Simulation summary

ωB97M-V/SMD//B3LYP-D4 with no outer waters predicts that aqueous [Co(CHN4)(H2O)5]⁺ (octahedral, quartet, ligand bound by 1 ring N; ligand, in any protonation state: tetrazolate) has an intrinsic atomic orbital partial charge on cobalt of 1.42 e, an intrinsic atomic orbital charge on the tetrazolate ligand of -0.80 e, an IAO group charge averaged over the water ligands of 0.08 e, a max q_IAO(H) of 0.436 e and a N_α − N_β on Co of 2.79. ωB97M-V/SMD//B3LYP-D4 gives the aqueous cleavage of the Si-H bond of Si(OSiH3)3-H (a cluster model of silicon's native oxide) by F⁻ (3 further explicit waters, etchant at 1 mol/L, associative path) (remark: this method missed its lab check) an electronic part (gas phase) of the Gibbs activation barrier at 25 °C of -53.4 kJ mol⁻¹, a continuum solvation contribution to the Gibbs energy of activation at 25 °C of 76.4 kJ mol⁻¹, a zero-point vibrational energy (ZPVE) contribution to the Gibbs energy of activation at 25 °C of -7.1 kJ mol⁻¹, a thermal enthalpy contribution to the Gibbs free energy of activation at 25 °C of -3.0 kJ mol⁻¹ and a -TΔS term in the Gibbs free energy barrier at 25 °C of 66.0 kJ mol⁻¹. LC-ωPBE-D3(BJ)/SMD//B3LYP-D4 predicts that the aqueous cleavage of the Si-O bond of Si(CH3)2(OH)-OSiH3 (a cluster model of a low-k organosilicate) by water (helped by H3PO4) (3 further explicit waters, etchant at 1 mol/L, associative path) (remark: this method missed its lab check) has a Gibbs free energy of the reactant complex relative to the separated reactants at 25 °C of 19.7 kJ mol⁻¹, a Gibbs activation energy ΔG‡ of TS1 measured from the separate reactants (2 H transfers with formation of the Si-O bond, 25 °C) of 98.3 kJ mol⁻¹, a free energy of the adduct intermediate relative to the isolated reactants at 25 °C of 92.2 kJ mol⁻¹, a ΔG(separated reactants → TS2) for Si–O bond cleavage with transfer of hydrogen at 25 °C of 92.8 kJ mol⁻¹ and a Gibbs free energy change from the separated reactants to the product complex at 25 °C of 21.5 kJ mol⁻¹. r²SCAN gives the complex formed by B on the Ge site and an interstitial H atom (B_{Ge}–H_{i}) in zincblende Si0.5Ge0.5 (an ordered alloy, charge 0, C3v symmetry, local vibrational mode: the 2nd highest of 6, 2-fold degenerate) a wave number within the harmonic approximation of 636 cm⁻¹, a vibrational wavenumber in the harmonic approximation using a cell with 64 sites and a single k point of 649 cm⁻¹ and a harmonic vibrational frequency with the defect's ¹¹B replaced by ¹⁰B of 661 cm⁻¹. LAK on r2SCAN geometries predicts that an O atom (bonded to 2 In, 1 Ga and 1 Zn; 3.26 Å from the defect) at an O vacancy (charge 0; the missing O was bonded to 1 Ga and 3 Zn; nearest metals Zn at 1.7 Å, Zn at 1.8 Å, Ga at 1.8 Å, Zn at 2.6 Å and In at 3.4 Å) in InGaZnO4 in the amorphous phase (remark: such values missed their lab check; a learned potential made the glass; the sign means little, as η is near 1) has a nuclear quadrupole coupling constant C_Q of ¹⁷O of -1.02 MHz. LC-ωPBE-D3(BJ)/SMD//B3LYP-D4 with no outer waters gives the aqueous conversion of [FeF(H2O)5]⁺ (octahedral, quintet) to [FeF(H2O)4]⁺ (trigonal bipyramidal, quintet) (balanced by liquid water) (remark: not checked against measurements) a standard Gibbs energy difference (products − reactants) at 25 °C of 5.7 kJ mol⁻¹. ωB97M-V//ωB97X-D3(BJ) predicts that the gas-phase dissociation MoOCl(NMe2)⁺ → MoO(NMe2)⁺ + Cl (remark: not checked against measurements) has a ΔE of dissociation at 0 K of 4.10 eV. a mean-field microkinetic model on optB88-vdW//rev-vdW-DF2 (worse than guessing on published processes) predicts that Ru growth on Ru(0001) by thermal ALD with sequential pulses of Ru(η6-ethylbenzene)(η4-1,3-cyclohexadiene) and N2O (doses: 10 Pa for 2 s then 100 Pa for 10 s, with 5 s purges, PhEt: ethylbenzene, chd: 1,3-cyclohexadiene) (remark: this model missed its lab check; the model has no sink for the precursor's carbon, so any that stays limits growth; no sign that the precursor is stable) has a maximum ALD window temperature in a 50–400 °C scan of 400 °C. r2SCAN on r2SCAN+rVV10 geometries gives the adsorbed product of the step O-H* + SiCl4 → O-SiCl3* + HCl on hydroxyl-covered monoclinic HfO2(-111) with OH densities of 2.3 nm⁻² (terminal) and 2.3 nm⁻² (bridging) (coverage 0.76 per nm²) (remark: the product may have lower forms) a change in the vacuum energy level from the adsorbate-free to the adsorbate-covered surface of 0.79 eV. transition-state theory on r2SCAN+rVV10 (no better than guessing on published processes) gives the initial uptake of tetrakis(dimethylamido)titanium with no inhibitor on bare Ru(0001) vs. methylated a-SiO2 as a SiOCH model (2.8 nm⁻² Si-CH3, 1.4 nm⁻² OH) (precursor at 10 Pa) (remark: this method missed its lab check on sticking probabilities; first steps on ideal surfaces, not a film's selectivity; one patch of a glass that a learned potential made; the slab may have a lower form; this approach missed its lab check on selectivity; uptake on Ru(0001) may be too high; uptake on SiOCH may be too high) a log10[uptake rate on Ru(0001) / uptake rate on SiOCH] at 150 °C of 0.0, a log10[uptake rate on Ru(0001) / uptake rate on SiOCH] at 250 °C of 0.0 and a log10[uptake rate on Ru(0001) / uptake rate on SiOCH] at 350 °C of 0.0. PBEsol on HSE06 geometries predicts that the complex formed by a substitutional Zn atom and an interstitial Cu atom (Zn_{Si}–Cu_{i}) in c-Si (charge 0, spin 1/2, about Cs symmetry, nucleus: Si with 4 Si at 2.35 to 2.36 Å, 3.81 Å from the atom with the most spin, mean of 2 alike) has a N↑ − N↓ in the atom's Voronoi cell of 0.014 electrons. rev-vdW-DF2//r2SCAN+rVV10 predicts that β-phase Si3N4(0001) with 6.0 NH2 and 6.0 NH per square nanometre and NbCl5 adsorbed on it (coverage 0.67 per nm², intact) (remark: not checked against measurements) has an adsorption energy, negative when adsorption is favourable of -1.25 eV. scalar-relativistic Hartree-Fock predicts that a neutral La atom interacting with a neutral Pt atom in vacuum (lowest electronic state found, head-on collision, by centre-of-mass energy) (remark: not checked against measurements) has a minimum approach distance at an energy of 300 eV of 1.027 Å, a minimum approach distance at an energy of 1000 eV of 0.776 Å and a minimum approach distance at an energy of 3000 eV of 0.573 Å. PBE0-D3(BJ)//ωB97X-D3(BJ) predicts that the gas-phase ion-pair formation e⁻ + Sn(SiMe3)Cl3 → Sn(SiMe3)Cl2⁺ + Cl⁻ + e⁻ (remark: not checked against measurements) has a 0 K thermochemical limit for the reaction of 7.12 eV. HSE06 gives the complex formed by Li on the Mg site and the Mg vacancy (LiMg–VMg) in B1 MgO (in its lowest form at each charge) (remark: the supercell may bias an open shell's anisotropy; not checked against measurements) a lowest diagonal component of the elastic dipole tensor in its principal axes, for charge state -1 and a Fermi level at the valence band edge (positive if it swells the crystal) of 1.4 eV, an intermediate principal value of the elastic dipole tensor (positive = expansive) for charge state -1, Fermi level at the VBM of 3.0 eV and a maximum principal elastic dipole, charge -1, E_F − E_VBM = 0 (positive for expansion) of 3.2 eV. RPBE gives a single Cu adatom at a B step (with a triangular microfacet), with Mg in every second site of its edge, of Cu(111) (remark: the same calculation in r2SCAN+rVV10 missed its lab check on barriers; the adatom is metastable, as it's lower once it enters or rearranges the surface; the added element's arrangement is assumed) a migration barrier on the upper terrace, by hopping of 0.085 eV, an edge-diffusion activation barrier at the lower step edge (hop mechanism) of 0.435 eV, an activation energy for hopping down over the step edge, starting at the upper edge of 0.487 eV, a ΔE_ES for the hopping mechanism, E_TS(descent) − E_TS(terrace) of 0.230 eV, a downhill exchange barrier at the step, from the upper edge of 0.120 eV and an ESB for descent by exchange (descent transition state relative to terrace transition state) of -0.137 eV.